Computed values

gas-phase reaction AlMe3(CO) → AlMe3 + CO by ωB97M-V//PBE0-D3(BJ) (remark: this method missed its lab check) -> bond dissociation enthalpy, ΔH_298 25.8 kJ mol⁻¹, reaction Gibbs free energy at 298 K and 1 bar -16 kJ mol⁻¹, reaction Gibbs free energy at 500 K and 1 bar -45 kJ mol⁻¹, reaction Gibbs free energy at 700 K and 1 bar -73 kJ mol⁻¹